Calculated properties

Compound & Space group & Case & Functional & Remark & Result \\
\hline
SiF$_2$N(CH$_3$)$_2$* → N(CH$_3$)$_2$* + SiF$_2$* on the Si-terminated HfSi(210) surface (b < c < a) & - & - & rev-vdW-DF2 & not checked against measurements & ΔE$_r$ (each adsorbed species calculated separately) 0.63 eV \\
dangling bond on a Si atom back-bonded to two Si atoms and one O atom near the HfO$_2$/SiO$_2$/Si(001) interface (model 2) & - & 0.5 Å into the Si from interface 1, the upper (001) face of Si against SiO2, total charge 0, reaction: Si• + HCl → Si-Cl + H & r2SCAN & one path at one site in one model; not checked against measurements & initial-state energy on the reaction path, measured from the bare neutral dangling bond and isolated HCl -0.20 eV; energy of the transition state with respect to the neutral dangling bond plus free HCl 0.33 eV; relative energy of the final state (zero: separated neutral dangling bond and HCl gas molecule) -0.09 eV; reaction energy from isolated reactants to isolated products -0.03 eV \\
thermal ALD of TiSi on Si-terminated TiSi(210) (axes b < c < a) from TiI4, then SiH2Cl2 & - & doses: 10 Pa for 2 s then 100 Pa for 10 s, with 5 s purges & a mean-field microkinetic model on RPBE//rev-vdW-DF2 (worse than guessing on published processes) & this model missed its lab check; some by-products' volatility is assumed; no growth of TiSi; that may be false, as this functional puts deposition too far uphill & net Si loading per cycle at T = 100 °C 0.00 atoms/nm²; net Ti loading per cycle at T = 100 °C 0.00 atoms/nm²; net Si loading per cycle at T = 200 °C 0.00 atoms/nm²; net Ti loading per cycle at T = 200 °C 0.00 atoms/nm²; net Si loading per cycle at T = 300 °C 0.00 atoms/nm²; net Ti loading per cycle at T = 300 °C 0.00 atoms/nm² \\
N-covered Nb(110) at a coverage of 9.8 N atoms/nm², starting from the clean surface & - & reaction NH3(g) → N(surface) + 3/2 H2(g), 0.92 nm² supercell & r2SCAN+rVV10 & this method missed its lab check; a rebuilt layer, which a real surface needn't reach & integral reaction energy at this coverage, averaged from zero coverage -1.91 eV \\
amorphous indium-zinc oxide (1:2 In:Zn) & - & Zn atom (bonded to 4 O at 1.92 to 2.11 Å), pristine structure from quench run 5 & r2SCAN with semicore states & such values missed their lab check; a learned potential made the glass & electric quadrupole interaction constant C_Q(⁶⁷Zn) 24.7 MHz \\
missing arsenic atom near the interface of In$_{0.5}$Al$_{0.5}$As coherently grown on In$_{0.5}$Ga$_{0.5}$As(001) & - & 6.6 Å into In$_{0.5}$Ga$_{0.5}$As from interface no. 1, site having 2 Ga and 2 In atoms as bonding partners & HISS & one site in one model; not converged with the cell's size; the same calculation in HSE06 missed its lab check & effective correlation energy U_eff at charge state 0 -0.04 eV; effective correlation energy U_eff at charge state -1 0.48 eV \\
Al1 Zr1 & No. 63 & vacancy–O complex (v$_\text{Zr}$–O$_\text{i}$) & r2SCAN & not checked against measurements; a lower pair with a displaced host atom isn't counted; only metastable, as the same atoms are lower as a pair & ΔE$_f$ relative to the most stable O site (Zr-rich limit set by E$_f$ = 0 for a native defect) 3.63 eV; ΔE$_f$ relative to the most stable O site (Al-rich limit set by E$_f$ = 0 for a native defect) 2.30 eV; E$_f$ − E$_f$,min for O sites at mid-range chemical potentials 2.96 eV \\
hydroxylated rutile SnO$_2$(110) slab, 4.7 terminal OH and 4.7 μ-OH per nm² & - & N atom (in C4H12N2Sn; bonded to 2 C and Sn) of the adsorbed product of the step O-H* + O-Sn(NMe2)3* → (O)2Sn(NMe2)2* + HNMe2 (earlier: Sn(NMe2)4 binds at O-H and loses NMe2 as HNMe2), surface coverage 0.78 nm⁻² & PBEsol ΔSCF on r2SCAN+rVV10 geometries & its lab check passed, but had no case like this; the product may have lower forms & N 1s BE (vs. E$_{vac}$ of the adsorbate-free surface, one-point calibration to experiment) 403.76 eV \\
cleavage of AlBr$_2$* into AlBr* + Br* on a D0₂₃ ZrAl$_3$(110) slab terminated by Al & - & - & rev-vdW-DF2 & this method puts whole depositions too far uphill & ΔE$_r$ (each adsorbed species calculated separately) 0.08 eV \\
amorphous In-Ga-Zn oxide (In:Ga:Zn = 5:1:6) & - & O atom (of those within 4 Å) whose 1s level changes most at an O vacancy holding two H (charge 0) & HSE06 ΔSCF on r2SCAN geometries & not checked against measurements; a learned potential made the glass; some sites include a lasting rearrangement of the glass & avg. ΔBE(O 1s) (6 sites, vs. mean O BE of the defect-free film) -0.11 eV; E$_b$(O 1s, lowest of 6 sites) − E$_b$(O 1s, defect-free film mean) -0.48 eV; XPS binding-energy shift of O 1s from the oxygen average in the defect-free film (highest value among 6 sites) 0.40 eV; O 1s binding energy shift scatter (1σ, 6 sites) 0.32 eV \\
gas-phase dissociation Ti(SiH3)(NMe2)3⁻ → Ti(SiH3)(NMe2)2⁻ + NMe2 & - & - & ωB97M-V//ωB97X-D3(BJ) & not checked against measurements & dissociation energy at 0 K 3.53 eV \\
tetragonal STO & - & Pt replacing Ti, charge 0, atom: O with 1 Ti at 1.94 Å, 1 Pt at 1.99 Å and 4 Sr at 2.66 to 2.89 Å, 2.0 Å from the defect & PBEsol ΔSCF on r2SCAN geometries & such values missed their lab check & O 1s BE shift referenced to the same crystallographic site in the pristine host 0.58 eV; O 1s BE shift referenced to the mean over O sites in the pristine host 0.58 eV \\
bilayer of GaSe-type GaInS2 (S-Ga-In-S from the bottom) on ZrS2 in AbC CbbC stacking & - & registry given bottom first, anions in caps, strained to a shared lattice constant a & optB86b-vdW & not checked against measurements & energy relative to AbC AccA stacking 71.65 meV per unit cell; vertical separation between the closest atomic planes of neighboring layers 3.576 Å; potential step (top vacuum minus bottom vacuum) -222.5 mV \\
gold & - & migration of the Zn$_\text{Au}$–v$_\text{Au}$ pair, path: the lowest for long-range travel & r2SCAN & - & migration energy 0.38 eV \\
surface obtained from hydroxylated MgO(111) (13.1 bridging OH per nm²) by 13.1 OH-to-Cl substitutions per nm² & - & reaction OH(surface) + HCl(g) → Cl(surface) + H2O(g), 0.92 nm² supercell & HSE06//r2SCAN+rVV10 & not checked against measurements; a rebuilt layer, which a real surface needn't reach & mean reaction energy between 9.8 nm⁻² and this coverage 0.31 eV \\
gas-phase protolysis NiCp2 + CH3C(O)OH → Ni(CH3C(O)O)Cp + CpH & - & - & ωB97X-D3(BJ) & - & S(products) − S(reactants) at 298 K and 1 bar 30.6 J/(mol K); zero-point energy difference (products minus reactants) -3.3 kJ mol⁻¹ \\